Ta_V (site 1 of 3) in monoclinic V5Ni (space group C2/m, No. 12) (sublattice concentration 1/20) was studied in r2SCAN, where its lattice constant a equals 4.208 Å, its b equals 12.19 Å, its c lattice constant equals 3.018 Å, its mean dopant–neighbour distance over the 8 closest atoms equals 2.630 Å and its ΔV_atom/V_atom equals 1.700 %.